First-principles data

compound; symmetry; system; theory; remark; result
Cu3Au-type HfIr3; -; -; HSE06; -; DOS near E_F (about ±0.4 eV) 0.517 states/eV per atom
Pb8S5Se3; Pm; point defect Cl_S (site 2 of 5), substituted fraction x = 1/10; r2SCAN+rVV10+SOC; doubtful: it includes the strain energy of another functional's geometry; substitution energy -0.45 eV
Y4BiTe3(100) surface; I4/mmm; 6.1 Å slab; PBEsol; doubtful; DOS near E_F (about ±0.2 eV) 0.550 states/eV per atom
Th4PNAs2O2; Pm; -; HSE06; -; calculated energy gap 1.25 eV